We ran r2SCAN on Ca2Ag3VO6 (space group Fddd) and found that its largest spin moment on one atom is 0.000 μB.
We ran PBE+D3(BJ) on As$_2$S$_3$ (space group C2/m) and found that its density is 3.988 g/cm³, its mean distance to the nearest neighbour is 2.382 Å, its lattice constant a is 12.86 Å, its lattice constant b is 3.576 Å, its lattice constant c is 8.960 Å and its β of the conventional cell is 95.91 °. Experiment gives As2S3 (orpiment, P21/c) a density of 3.48 g/cm³ (specific gravity).